With GGA-PBE, we obtain for Ca3ZrSi2O9 (P21/c) a high-frequency relative permittivity of 3.30.

With r2SCAN+D3, we obtain for seligmannite (PbCuAsS3) a high-frequency relative permittivity of 8.78.

Calculations on green phase Y211 with revPBE+D3 yield a high-frequency relative permittivity of 6.20.

Calculations on neodymium aluminate perovskite (R-3c) with PBE0 yield a high-frequency relative permittivity of 4.05.